DFT results

At the HSE06 level, V_{O} in tetragonal NdBi₂O₄Br (space group P4/mmm) (remark: further charges may be stable; 4f levels left out) shows a transition level ε(2+/+) measured from the VBM of 2.12 eV, a transition level ε(2+/+) measured down from the CBM of 0.02 eV, a transition level ε(+/0) measured from the VBM of 2.14 eV and a donor ionization energy (+/0) of 0.00 eV.
At the HSE06 level, In_{Cd} in monoclinic Cu₂CdSnSe₃S (space group Cm) shows a transition level ε(+/0) measured from the VBM of 0.74 eV and a donor ionization energy (+/0) of 0.00 eV.
At the HSE06 level, Hᵢ in orthorhombic BaSi₂O₅ (space group Pnma) shows a transition level ε(+/-) measured from the VBM of 4.49 eV and a transition level ε(+/-) measured down from the CBM of 2.12 eV.
At the r2SCAN+rVV10 with HSE06 band edges level, Se on Zn's site in Zn2TeSe (space group Cm) (site 2a at 0.24 0 0.75) shows a transition level ε(+/0) measured from the VBM of 0.39 eV, a donor ionization energy (+/0) of 1.72 eV, an acceptor ionization energy (0/-) of 1.41 eV, a transition level ε(0/-) measured down from the CBM of 0.70 eV, a transition level ε(-/2-) measured from the VBM of 1.41 eV and a transition level ε(-/2-) measured down from the CBM of 0.69 eV.
At the r2SCAN with HSE06 band edges level, V_{Cs} in triclinic Cs₃LiTi₇O₁₆ (space group P1) (1a position with (x, y, z) = (0, 0, 0)) (remark: further charges may be stable) shows a transition level ε(2+/-) measured from the VBM of 0.99 eV and a transition level ε(2+/-) measured down from the CBM of 3.57 eV.
According to HSE06, Cl on O's site in HfTi3O8 (space group P-1) (site 2i at 0.42 0.63 0.65) (remark: further charges may be stable) has a transition level ε(+/0) measured from the VBM of 3.37 eV and a donor ionization energy (+/0) of 0.69 eV.
According to r2SCAN with HSE06 band edges, Al_{Ge} in orthorhombic Cu₂GeS₃ (space group Imm2) has an acceptor ionization energy (0/-) of 0.04 eV and a transition level ε(0/-) measured down from the CBM of 0.61 eV.
According to HSE06, Sᵢ in orthorhombic ordered Hg₀.₅Cd₀.₅S (space group Pna2₁) (remark: further charges may be stable) has a transition level ε(2+/0) measured from the VBM of 0.57 eV and a transition level ε(2+/0) measured down from the CBM of 0.76 eV.
At the HSE06 level, Rhᵢ in O3-NaRhO₂ (space group R3̄m) shows a transition level ε(2+/+) measured from the VBM of 0.33 eV, a transition level ε(2+/+) measured down from the CBM of 2.88 eV, a transition level ε(+/0) measured from the VBM of 1.88 eV, a donor ionization energy (+/0) of 1.34 eV, an acceptor ionization energy (0/-) of 2.93 eV and a transition level ε(0/-) measured down from the CBM of 0.29 eV.
At the r2SCAN with HSE06 band edges level, Ce incorporated on the Ge sublattice in AlTlGeS3 (space group P2_1/m) (remark: further charges may be stable) shows a transition level ε(+/0) measured from the VBM of 0.38 eV and a donor ionization energy (+/0) of 0.73 eV.
At the HSE06 level, F_{Te} in tetragonal AgAl₃As₂Te₂ (space group P4̄m2) shows a transition level ε(+/-) measured from the VBM of 0.63 eV and a transition level ε(+/-) measured down from the CBM of 0.90 eV.
According to r2SCAN with HSE06 band edges, Hᵢ in monoclinic ordered Hf₀.₅Ti₀.₅O₂ (space group P2/c) has a transition level ε(+/-) measured from the VBM of 3.96 eV and a transition level ε(+/-) measured down from the CBM of 0.87 eV.